| crystal | symmetry | case | functional | average volume per atom [A^3/atom] |
|---|---|---|---|---|
| orthorhombic AsGa3Sb2 | Imm2, no. 44 | ε_[010] = +0.5%, uniaxial | GGA-PBEsol | 27 |
| HfSnO4 | P-4m2 | - | PET-OMAD-S (machine-learned potential) | 11 |
| cubic ordered Hf0.5Zr0.5Mo2 | F-43m, no. 216 | P = 5 GPa | GGA-PBEsol | 17 |
| InGa3Al2N6 | Cm | +1% biaxial strain in the (001) plane | GGA-PBE | 12 |